First-principles data

Q: What does HSE06 on r²SCAN geometries give for a Zn atom (bonded to 3 O; to 4 O without the defect; 1.96 Å from the defect) at an O vacancy (charge 0; the missing O was bonded to 1 In and 3 Zn; nearest metals In at 1.5 Å, Zn at 2.0 Å, Zn at 2.1 Å, Zn at 2.2 Å and Ga at 3.9 Å) in InGaZnO4 in the amorphous phase (remark: such values missed their lab check; a learned potential made the glass)?
A: The quadrupole coupling C_Q of ⁶⁷Zn is 18.2 MHz.